isolated neutral K–Mn diatomic system, lowest-energy electronic solution found, vs. two non-interacting atoms by scalar-relativistic MP2 (remark: not checked against measurements) → interaction energy (0.5 Å apart) 927.8 eV, interaction energy (0.6 Å apart) 532.0 eV, interaction energy (0.7 Å apart) 293.4 eV, interaction energy (0.8 Å apart) 169.5 eV, interaction energy (0.9 Å apart) 106.6 eV, interaction energy (1 Å apart) 70.76 eV
Zn atom inserted into amorphous Ta36Si14N50, inserted into the largest voids, then relaxed, average over sites by r²SCAN (remark: a learned potential made the glass) → Bader charge of Zn (at the easiest hop's saddle) 0.62 e, Bader volume of Zn (at the easiest hop's saddle) 12.0 Å³, magnetic moment of Zn (at the easiest hop's saddle) 0.0 μB, distance from Zn to its nearest atom (at the easiest hop's saddle) 2.00 Å
hydroxylated monoclinic HfO2 (-111) facet with 2.3 terminal OH and 2.3 μ-OH groups per nm², O atom (in C5MoO5; bonded to C, and to Hf of the surface; one of 2 alike) of the adsorbed product of the step Mo(CO)6 → Mo(CO)5* + CO, surface coverage 0.76 nm⁻² by r2SCAN ΔSCF on r2SCAN+rVV10 geometries (remark: its lab check passed, but had no case like this; the product may have lower forms) → core-level O 1s binding energy (from the vacuum level of the adsorbate-free surface, calibrated to one measured line) 538.43 eV, core-level O 1s binding-energy shift (relative to the substrate's own line) 3.23 eV, initial-state part of the O 1s shift (relative to the substrate's own line) 2.75 eV, final-state (screening) part of the O 1s shift (relative to the substrate's own line) 0.48 eV
gaseous SiFBr3⁺, doublet, cation of: tribromofluorosilane by ωB97X-D3(BJ) → lowest Hirshfeld spin population on one Br atom 0.00, highest Hirshfeld spin population on one Br atom 0.50
(0001) surface of fluorinated α-Al2O3, 10.2 F atoms/nm², ligand transfer F* + Hhfac → hfac* + HF, which hands hfac to a top Al atom (originally bonded to 2 O and 2 F), lateral cell area of 1.37 nm² by r2SCAN+rVV10 (remark: the starting site has a lower form) → O-Al distance at the transition state (a bond that the reaction forms) 2.21 Å, H-F distance at the transition state (a bond that the reaction forms) 1.11 Å, H-O distance at the transition state (a bond that the reaction breaks) 1.26 Å, F-Al distance at the transition state (a bond that the reaction breaks) 1.86 Å, lower bound on the transition state's imaginary frequency 412 cm-1
polar orthorhombic (Pca21) HfO2 with Mg on 3.12% of the cation sites and compensating vacancies on 1.56% of the O sites, (111) thin film under +1% biaxial strain, one quasirandom Hf31MgO63 supercell by PBEsol (remark: not checked against measurements) → calculated band gap (counting any defect levels) 3.8 eV
monoclinic Al7BN8 (Cm), S_{N}, chemically ordered alloy, host site 2a with 1 B/3 Al coordination, d_avg = 1.83 Å, in the growth limit that most favors the defect, μ_S = -1.68 eV and μ_N = -2.66 eV vs. the elements by r2SCAN with HSE06 band edges (remark: a lower state may be missing; the host itself is unstable; the chemical potentials are unsure; not converged with the cell's size; not checked against measurements) → formation energy with Fermi level at valence band top (charge +1) -1.64 eV, formation energy with Fermi level in mid gap 0.90 eV
reaction TiCpCl3* + H* → TiCpCl2* + HCl* on Si-terminated C49-TiSi2(021) (axes a < c < b) by RPBE//rev-vdW-DF2 (remark: only an estimate, as no saddle converged) → activation barrier from the separately adsorbed reactants 0.90 eV
amorphous In-Ga-Zn-O (In:Ga:Zn = 2:1:1), O atom (bonded to 1 In and 2 Zn; to 2 In and 2 Zn without the defect; 3.18 Å from the defect) at an O vacancy (charge 0; the missing O was bonded to 2 In and 2 Zn; nearest metals In at 1.3 Å, In at 1.8 Å, Zn at 2.3 Å, Zn at 2.7 Å and Ga at 3.5 Å) by LAK on r2SCAN geometries (remark: such values missed their lab check; a learned potential made the glass; includes a lasting rearrangement of the glass; the sign means little, as η is near 1) → quadrupole coupling C_Q of ¹⁷O 2.84 MHz
polar orthorhombic (Pca21) HfO2 with Sb on 18.8% of the cation sites and compensating vacancies on 4.69% of the O sites, stress-free, one quasi-random Hf26Sb6O61 cell, single domain, axis 1 the long one and 3 along the polarization as counted from fluorite by PBEsol (remark: not checked against measurements) → piezoelectric constant e33 -1.18 C/m², piezoelectric constant e31 -1.93 C/m², piezoelectric constant e32 -1.46 C/m², piezoelectric constant e15 -0.54 C/m², piezoelectric constant e24 0.42 C/m²
amorphous Ga-Zn-O with Ga:Zn = 2:1, H atom (neighbours Ga at 1.58 Å (which has 2 O), Zn at 1.69 Å (3 O); nearest O at 2.22 and 2.42 Å) at an O vacancy holding one H (charge -1; as H on metal; the missing O was bonded to 2 Ga and 1 Zn; nearest metals Ga at 1.3 Å, Ga at 2.0 Å, Zn at 2.1 Å, Ga at 3.1 Å and Ga at 3.3 Å) by LAK on r2SCAN geometries (remark: such values missed their lab check, which had only other elements; a learned potential made the glass; metals trap two of the electrons, and in HSE06 such forms are almost never as stable as charge +1) → quadrupole coupling C_Q of ²H 0.095 MHz, field-gradient asymmetry η 0.24
gas-phase dissociation GeMe2(OMe)⁻ → GeMe(OMe) + CH3⁻ by ωB97M-V//ωB97X-D3(BJ) (remark: not checked against measurements) → dissociation energy at 0 K 2.99 eV